Crystal, Space group, expt., Method, Remark, Magnetic moment per atom [μB/atom]
La5Si3O, P63/mcm, -, r²SCAN, -, 0.00
NiPt2Zn, P4/mmm, -, r²SCAN, -, 0.30
Mn2SnGe, "P1, triclinic", -, r²SCAN, the magnetic order is undecided, 1.60
GeBi2Po2Te2, "R-3m, rhombohedral", -, r2SCAN+D4, -, 0.00
WB6, "R-3m, rhombohedral", -, r²SCAN, -, 0.00
Mg9FeO10(OH)2, "P3m1, trigonal", -, r2SCAN+rVV10, -, 0.00
LaMgAsS4, "C2, monoclinic", -, r2SCAN+rVV10, -, 0.00
Cd2Ga3P3Se2, P-42m, -, r2SCAN+rVV10, -, 0.00
LiYZrON2, "Imm2, orthorhombic", -, r2SCAN+rVV10, -, 0.00
Cs48CrAg15Te16, "I4mm, tetragonal", -, r²SCAN, the magnetic order is undecided, 0.06
Mo3CrRh11Pt, Pmm2, -, r²SCAN, -, 0.00
FeVO3, R3c, "FeVO3 (phase not stated): saturation moment per atom = 0.03 μB (4.2 K, at 11 kG, weak net moment, vibrating coil magnetometer)", r2SCANh, -, 0.00
AuSiNS, "Pca21, orthorhombic", -, r2SCAN+rVV10, -, 0.00
Zr3Be3Si2B, Fdd2, -, r²SCAN, -, 0.00
Cu2Hg2O5, "P42/m, tetragonal", -, r2SCAN+rVV10, the magnetic order is undecided, 0.00
K8SrCdW4ReO20(AsO4), "P1, triclinic", -, r²SCAN, -, 0.00
AgMgZnInTe4, "I-4, tetragonal", -, r2SCAN+rVV10, -, 0.00
Fe2CuAuP2, "Cm, monoclinic", -, r2SCAN+rVV10, -, 0.02
CaHgSn, "Pnma, orthorhombic", -, r2SCAN+rVV10, -, 0.00
ZnBe2S3, "Cmc21, orthorhombic", -, r2SCAN+rVV10, -, 0.00
α″-Fe8N, -, "saturation moment per atom = 2.49 μB (α″, at unit-cell volume 205.8 A3)", r²SCAN, -, 2.34
Cu6ZnSn, "Cmcm, orthorhombic", -, r²SCAN, -, 0.00
Cs2K2Tc2O3(PO4)2, "R-3m, rhombohedral", -, HSE, -, 0.00
HgNi3O4, "P63/mmc, hexagonal", -, r2SCAN+U, -, 0.00
AlV6N7, "R-3m, rhombohedral", -, r²SCAN, -, 0.00
KNbMoO6, "P4bm, tetragonal", -, GGA-PBEsol, -, 0.00
GaNbSbO5, "P21/c, monoclinic", -, r2SCAN+rVV10, -, 0.00
LiScMg2Cr4Si4, P4mm, -, r²SCAN, -, 0.00
VPd6Tl, "Fm-3m, cubic", -, r²SCAN, -, 0.23
Ni2InGaO5, "P21/m, monoclinic", -, r2SCAN+U, -, 0.00
Si3O4N2H2, "I-42m, tetragonal", -, r²SCAN, -, 0.00
NiPtS2, P42/mmc, -, r2SCAN+rVV10, -, 0.00